Be-doped rock-salt MgO (5 Be replacing Mg in 16 formula units), energetically preferred among sampled configurations, mechanically free by r2SCAN+rVV10 (remark: not checked against measurements; the rock-salt cell is probably only metastable) → ΔE vs. 0.687 rocksalt MgO + 0.313 wurtzite BeO 320.5 meV per formula unit